{"compound": "α-cristobalite SiO2(101) with 4.9 single silanols per nm²", "system": "reaction O-SiHCl(OH)* + H2O → O-SiH(OH)2* + HCl (co-reactant's ligand exchange; following O-H* + SiHCl3 → O-SiHCl2* + HCl and then O-SiHCl2* + H2O → O-SiHCl(OH)* + HCl; the grafted Si is bonded to one O of the surface), 1.63 nm² cell", "method": "HSE06-D3(BJ)//r2SCAN+rVV10 with a ωB97M-V cluster correction", "remark": "not checked against measurements", "adsorption energy before reaction (negative if bound) [eV]": -0.75, "reaction energy (from the separated reactants to the separated products) [eV]": -0.03, "reaction energy (from the separated reactants to the adsorbed products, before desorption) [eV]": -0.43, "desorption energy of the gaseous product [eV]": 0.40}